Computed values

Crystal; Space group; Case; Theory; Average volume per atom [Å³/atom]
Fe3IrSi4; R3, #146; -; GGA-PBEsol; 11.4
CsRb3Gd4O8; R-3m; -; HSE; 18.1
AsSb2Te4; R-3m, #166; -; DFT-LDA; 29.2
CdCuZn2O4; P2/m; at 12 GPa; PET-MAD-S 1.6 (machine-learned potential); 9.9
V5Pd; C2/m, #12; -; PET-OMAD-S (machine-learned potential); 13.2
Cd3HgSe4; Amm2; -; r²SCAN; 29.1
Nb6FeBi2; P-62m; -3% biaxial strain in the (11-20) plane; MACE-MPA-0 (machine-learned potential); 18.6
Zr4NiPd3Sn4; Fmm2, #42; -; rev-vdW-DF2; 21.2